## SnGe3C4 (C2/m)
PW91 results
remark: doubtful: it includes the strain energy of another functional's geometry
energy difference ΔE with respect to the Pm ordered configuration: -9.537 meV/atom